compound & symmetry & system & functional & remark & surface energy per unit area [J/m²] \\
\hline
(10-12) ordered Ti5Ge1.5Si1.5 surface & P-62m, no. 189 & - & DFT-r2SCAN & - & 2.04 \\
(111) sulvanite-type Cu3TaTe4 surface & - & - & DFT-r2SCAN & may be polar & 0.60 \\
NaBaScMoO6 & F-43m & (210) surface & DFT-r2SCAN & - & 1.13 \\
(011) CuCrO4 surface & C2/c, no. 15 & - & r2SCAN+U+rVV10 & - & 0.56 \\